Simulation summary

alpha-quartz SiO2 (P3_221), defect pair of Si-site Zr and a Cu interstitial defect, charge 0, spin 1/2, about C1 symmetry, nucleus: Cu with 3 O at 2.13 to 2.44 Å and 1 Zr at 2.61 Å, part of the defect and with the most spin | HSE06 (remark: not checked against measurements; this charge is never the stable one) | quadrupole coupling eQVzz/h of ⁶³Cu: 17.3 MHz | field-gradient asymmetry η: 0.76